DFT results

chalcopyrite GaAlAs2 (I-42d) by vdW-DF3-opt1 => computed band-gap energy 1.02 eV
Al2Se5 (I4/m), (001) biaxial strain, ε∥ = +1%, ε⊥ = 0 by HISS => computed band-gap energy 2.63 eV
CuAl4Si (I41/amd) by HSE => computed band-gap energy 0.00 eV
In3GaSe4I4 (P1) by evGW@r2SCAN => computed band-gap energy 2.97 eV
MoW3O12 (Pm) by HLE17 => computed band-gap energy 1.48 eV
TiNbSiGe (Pmm2) by HSE (remark: doubtful) => computed band-gap energy 0.00 eV
Zr3Ti6C2N (C2/m) by HSE => computed band-gap energy 0.00 eV
CaClI (C2/m) by HSE06+D3 => computed band-gap energy 5.37 eV
Li4OBr2 (I4/mmm), +1.5% axial strain in the [110] direction by DD-RSH-CAM => computed band-gap energy 7.72 eV
Pd5Cu (P4/mmm) by HSE => computed band-gap energy 0.00 eV
NaBaBi (P4/nmm) by HSE => computed band-gap energy 0.83 eV
InAlGa2O6 (Cm) by evGW0@PBEsol => computed band-gap energy 4.42 eV
V2MoIr (P4/mmm) by HSE => computed band-gap energy 0.00 eV
Pd3Ag (Pm-3m) by r2SCAN+D3(BJ)-ATM => computed band-gap energy 0.00 eV
TaAuCuZn (F-43m) by r²SCAN => computed band-gap energy 0.00 eV
ScRh2PtB (P4/mmm) by HSE => computed band-gap energy 0.00 eV